{"formula": "Pd2AsTe", "sg": "P21/c", "xc": "DFT (r2SCAN)", "cell length a [Å]": 8.255, "unit-cell parameter b [Å]": 6.547, "lattice parameter c [Å]": 5.883, "density [g/cm3]": 8.745, "average nearest-neighbor distance [Å]": 2.573, "cell angle beta (conventional cell) [deg]": 97.17}
{"formula": "Heusler FeCo2Ge", "sg": "Fm-3m", "case": "Si substituting for Ge, 1 in 8", "xc": "DFT (PBEsol)", "electronic DOS in a window of about ±0.4 eV centered on the Fermi energy [states/eV per atom]": 1.120, "degree of spin polarisation around E_F [%]": -66.29, "net μ_spin per cell [μB]": 43.37, "maximum local spin moment [μB]": 2.801}